Crystal  System  Functional  Remark  Result
Ge(001)-(2×1) with no spectator adsorbates around the reaction site  reaction AsH2* → AsH* + H* (decomposition of an adsorbed fragment; the group's H moves to a surface Ge atom that is three or more bonds from its site, and its As atom bonds to a surface Ge atom that is two bonds from its site) at the two atoms of one dimer (Ge-AsH2 and Ge-H), in-plane supercell area 2.56 nm²  r2SCAN+rVV10  not checked against measurements  reaction energy (to the product, at the best site found) -0.29 eV
the reaction SiHF2* → SiHF* + F* on Si-terminated ZrSi2(021) (axes c < a < b)  -  r2SCAN+rVV10//rev-vdW-DF2  not checked against measurements  reaction energy (each species adsorbed separately) -0.05 eV
bond-breaking step H2O* → OH* + hydrogen adatom on molybdenum (110) with a preadsorbed CH2CHCHCH2 density of 1.8 nm⁻²  slab cell with a surface area of 1.12 nm²  r2SCAN+rVV10//rev-vdW-DF2  not checked against measurements; the layer has a lower arrangement that the search missed  reaction energy (each species adsorbed separately) -1.74 eV
the reaction Rh(chd)* + O* → Rh(cyclo[CH2CHCHCHCHCH])* + OH* on Rh(100)  chd: 1,3-cyclohexadiene  RPBE//rev-vdW-DF2  this method puts whole depositions too far uphill; a bond is so stretched that an adsorbate may be little more than its pieces  reaction energy (each species adsorbed separately) -0.36 eV
Si(100)-2×1 with the dangling bond of every dimer atom saturated by one Cl  etch step (*Ge)(*Si)SiCl2 + Cl(g) → (*Ge)SiCl3 + *Si• (Cl• breaking the Si-Si back bond; once the site has reacted with 1 Cl2; Ge in place of one of the site's Si neighbours), A_cell = 1.18 nm²  RPBE//r2SCAN+rVV10  not checked against measurements; includes the strain of a crowded layer; without the halogen atom's spin-orbit coupling  reaction energy (from the separated reactants to the product, at the best site found) -1.82 eV
Hf(NH3)Cl* → HfCl* + NH3* on Hf/N-terminated HfN(100)  -  r2SCAN+rVV10//rev-vdW-DF2  this method puts whole depositions too far uphill  reaction energy (each species adsorbed separately) 0.09 eV
scission of surface-bound Ir(CH2CHCH2)(CO)2 into surface-bound Ir(CH2CHCH2)(CO) and CO on Ir(100)  -  rev-vdW-DF2  this method puts whole depositions too far uphill  reaction energy (each species adsorbed separately) -0.50 eV
(101) α-cristobalite SiO2 bearing 4.9 NH2 groups per nm²  etch step (*O)3SiF + HF(g) + H2O(g) → (*O)2SiF2 + *OH + H2O(g) (HF breaking the Si-O back bond, with H2O as the proton's relay), A_cell = 1.63 nm²  rev-vdW-DF2//r2SCAN+rVV10  not checked against measurements; the surface is metastable, as it has a lower form  reaction energy (from the separated reactants to the separated products) 0.11 eV; reaction energy (from the separated reactants to the separated products, at the best site found) -0.42 eV; reaction energy (from the separated reactants to the adsorbed products, before desorption) -0.31 eV
SiH3CH3* → SiH2CH3* + H* on Si-terminated PtSi(011) (b < a < c) with 5.1 F nm⁻² preadsorbed  slab cell with a surface area of 1.58 nm²  rev-vdW-DF2  not checked against measurements; it may split as it lands  reaction energy (each species adsorbed separately) 0.02 eV
the reaction Ti(C6H6)2* → Ti(C6H6)* + C6H6* on N/Ti-terminated TiN(100)  -  r2SCAN+rVV10//rev-vdW-DF2  this method puts whole depositions too far uphill  reaction energy (each species adsorbed separately) 0.23 eV
cyclo[CH(SiI3)CHCHCHCH]* -> (Cp)* + SiI3* on Co/Si-terminated CoSi2(110)  -  optB88-vdW//rev-vdW-DF2  not checked against measurements  reaction energy (each species adsorbed separately) -1.03 eV
the reaction CH2OH* → HCHO* + H* on Al-terminated NiAl(100)  -  RPBE//rev-vdW-DF2  not checked against measurements  reaction energy (each species adsorbed separately) -0.82 eV
glassy Nb2O5  reaction Nb-O + HCl → Nb-Cl + H-O of one molecule with one Nb-O bond, scission of a representative 1.94 Å bond, with 7 O around the attacked niobium and 2 Nb subtending 166° at the leaving oxygen  r2SCAN on r2SCAN+rVV10 geometries  the same calculation in r2SCAN+rVV10 missed its lab check on reaction energies; a learned potential made the glass; other bonds change too; the search is unsure in glasses with a metal; the molecule falls apart with no barrier; the attacked bond doesn't fully break  reaction energy (from the free gas and the empty glass, negative if favourable) 0.38 eV
H-precovered InN(0001), reaction site excepted  reaction C2H5* + H* → C2H6(g) (recombinative desorption) at two neighbouring top atoms (In-C2H5 and In-H), θ_H = 0.75 ML, cell area 1.30 nm²  r2SCAN+rVV10  not checked against measurements; its electronic state is in doubt  reaction energy (to the separated products) 0.54 eV; reaction energy (to the adsorbed products, before desorption) 0.11 eV; desorption energy of the gaseous product 0.43 eV
bare GaAs(110)  etch step (*As)(*Br)GaBr2 → the surface without it + GaBr3(g) (GaBr3 leaving; once the site has reacted with 3 Br2), 1.35 nm² cell  r2SCAN+rVV10  not checked against measurements  reaction energy (to the separated products) 1.11 eV
the reaction Ni(tmeda)Cl* + AlH(CH3)2Cl* → Ni(tmeda)(CH3)Cl* + AlH(CH3)Cl* on Al-terminated Ni2Al3(10-11)  tmeda: tetramethylethylenediamine  r2SCAN+rVV10//rev-vdW-DF2  this method puts whole depositions too far uphill; a bond is so stretched that an adsorbate may be little more than its pieces  reaction energy (each species adsorbed separately) 0.32 eV